First-principles data

Task: estimate the r2SCAN+D3(BJ) result for monoclinic C2H6Ca (space group P21/c, monoclinic).
Answer: mean distance d_avg of the 2 nearest atoms from the Ca site 2.428 Å